Calculated properties

Formula & Case & Theory & r(O-Mg) at the TS, bond formed [Å] & r(H-Cl) at the TS, bond formed [Å] & Interatomic H-O distance in the activated complex (bond cleaved by the reaction) [Å] & Cl-Mg distance at the transition state, a bond that the reaction breaks, shorter of two [Å] & Cl-Mg interatomic distance at the saddle point, longer of two bonds the reaction breaks [Å] & Lower bound for the TS imaginary mode (magnitude) [1/cm] \\
\hline
MgCl₂(101̄4) facet & ligand transfer Cl* + Hdmae → dmae* + HCl (dmae = 2-dimethylaminoethoxide), which hands dmae to a top Mg atom (originally bonded to 5 Cl), lateral cell area of 1.56 nm² & r2SCAN+rVV10 & 2.00 & 1.60 & 1.13 & 3.22 & 4.37 & 77 \\